LAK on r²SCAN geometries predicts that an O atom (bonded to 3 In and 1 Zn; 3.59 Å from the defect) at interstitial H (charge -1; as a hydroxyl; nearest metals Ga at 2.5 Å, Zn at 2.5 Å, Ga at 2.9 Å, Zn at 2.9 Å and Zn at 3.2 Å) in amorphous InGaZnO4 of low density (4.75 g/cm³) (remark: such values missed their lab check; a learned potential made the glass; metals trap two of the electrons, and in HSE06 such forms are almost never as stable as charge +1; includes a lasting rearrangement of the glass; the sign means little, as η is near 1) has a ¹⁷O quadrupole coupling constant (C_Q) of -2.89 MHz.